compound, space group, functional, result
orthorhombic Ba₁₁Sb₁₀ (barium antimonide), Immm, HSE06, calculated lowest direct bandgap 0.50 eV
CrZn3, I4/mmm, r2SCAN, first-neighbor distance r(Zn–Zn) 2.66 Å; NN Cr–Zn separation 2.68 Å
monoclinic C₃H₄F₃NO, P2₁/c, r2SCAN+rVV10, number of electrons in occupied 2p states per N atom 3.8; centroid of the occupied N 2p PDOS (E_VBM = 0) -4.87 eV; number of electrons in occupied 2p states per F atom 5.3; centroid of the occupied F 2p PDOS (E_VBM = 0) -5.52 eV
orthorhombic intermetallic TiNb₂Rh₃, Cmmm, r2SCAN, average Bader charge of Ti 1.44 e; average Bader charge of Nb 1.06 e; average Bader charge of Rh -1.19 e